Within HSE06, CsO2Cl [#63] ((100) biaxial strain, ε = -1.5%) (remark: doubtful) is found to have a mean electron mass of 0.76 m_e.
Pd7Al [#139] ((001) biaxial strain, ε∥ = +1.6%, ε⊥ = 0) was studied in r2SCAN (remark: doubtful), where its energy relative to the unstrained cell equals 8.785 meV/atom.
Within rVV10, CH3Cl3Sn [#62] (under +1.2% shear between [001] and [010]) is found to have a mean electron mass of 0.67 m_e.
Within r2SCAN, Y4PSe2O [#10] is found to have a density of 5.507 g/cm³, a mean distance to the nearest neighbour of 2.659 Å, a lattice constant a of 6.648 Å, a lattice constant b of 3.873 Å, a lattice constant c of 6.937 Å and a β of the conventional cell of 108.9 °.
AgSbTe2 [Cmmm] was studied in HSE06 (remark: doubtful: it includes the strain energy of another functional's geometry), where its energy relative to the Amm2 structure equals -33.06 meV/atom.
Cu2ZnGeS4 [#40] ((001) biaxial strain, ε = -1%) was studied in PBEsol, where its volume equals 18.2 Å³/atom.
Within SevenNet-l3i5 (machine-learned potential), Co2PtNi4 [Imm2] is found to have an energy of formation of 0.00 eV/atom.
Within PBEsol, ScAgOSe [#129] is found to have a mean electron mass of 0.22 m_e.